When As1 Sc5 Se4 in Immm is calculated with DFT (r2SCAN), the Sc 3d partial density of states at the Fermi level per eV per Sc atom is 0.95, the As 4s partial density of states at the Fermi level per eV per As atom is 0.004, the As 4p partial density of states at the Fermi level per eV per As atom is 0.077 and the Se 4p partial density of states at the Fermi level per eV per Se atom is 0.065.
We ran DFT (r2SCAN) on HfTiN in P3m1 and found that its heat of formation is -1.35 eV/atom.
We ran r2SCAN shifted to the HSE06 gap on PbTi(PO4)2 in C2/c and found that its direct absorption onset at α = 1 μm⁻¹ is 4.37 eV, its calculated onset–gap separation (E_onset − E_gap) is 0.12 eV, its direct absorption onset at α = 10 μm⁻¹ is 4.65 eV, its 589 nm absorption coefficient due to k-conserving transitions is 0.00 per μm and its ideal solar cell efficiency for a 0.5 μm thick absorber with direct absorption only is 0.0 %.
When Ba6AuP in P-31c is calculated with DFT (r2SCAN), the calculated energy gap including spin-orbit interaction is 0.00 eV.
When Zr3AlN in Cmcm is calculated with DFT (r2SCAN), the Fermi-level density of states is 0.51 per eV per atom.
We ran DFT (r2SCAN) on ZrNb2Tc3 in P4/mmm and found that its unscreened intraband plasma energy is 5.89 eV, its smallest eigenvalue of the unscreened plasma frequency tensor is 5.61 eV, its lowest plasmon frequency is 11.63 eV, its solar absorptivity of the opaque material is 40 %, its T_lum (film thickness 10 nm) is 10 % and its bandwidth of hyperbolic dispersion is 0.00 eV.
We ran r2SCAN+U on the potassium chromium oxide K2CrO3 in C2/c and found that its TC is 24 K, its mean-field ordering temperature is 124 K, its Weiss temperature θW is 124 K, its magnon energy bandwidth is 64 meV, its magnon stiffness constant D is 13 meV Å² and its exchange stiffness parameter is 0.11 pJ/m.
We ran DFT (r2SCAN) on As1 H1 Pd2 Sr1 in Cmcm and found that its As quadrupolar coupling constant CQ (absolute value) is 24.3 MHz, its highest-frequency As NQR line is 12.2 MHz, its electric field gradient Vzz at H is 0.55 ×10²¹ V/m², its EFG asymmetry parameter η at the H site is 0.00, its H quadrupolar coupling constant CQ (absolute value) is 0.038 MHz and its highest-frequency H NQR line is 0.028 MHz.